HCHO adsorbed on bare cubic TaN(100), distorted, coverage 0.65 per nm², intact by RPBE (remark: the same calculation in r2SCAN+rVV10 missed its lab check; the thin slab distorts; the surface is metastable, as it has a lower form) → electronic adsorption energy ΔE_ads, exothermic negative -1.80 eV
3-hexyne adsorbed on bare RuO2(110), adsorbed without dissociation, 0.85/nm² by vdW-DF2 (remark: the same calculation in r2SCAN+rVV10 missed its lab check) → electronic adsorption energy ΔE_ads, exothermic negative -2.11 eV
atomic Cl adsorbed on Si-terminated C54-TiSi2(111) by optB88-vdW//rev-vdW-DF2 (remark: the same calculation in rev-vdW-DF2 missed its lab check) → adsorbate binding energy (negative = attractive) -3.25 eV, formation energy relative to HCl(g) and H2(g) -1.05 eV
Nb(110) with adsorbed H2S and no other surface species or termination layer, adsorbed without dissociation, 0.81/nm² by RPBE (remark: the same calculation in r2SCAN+rVV10 missed its lab check; at best metastable, as a reacted form is lower in r2SCAN+rVV10) → electronic adsorption energy ΔE_ads, exothermic negative -0.62 eV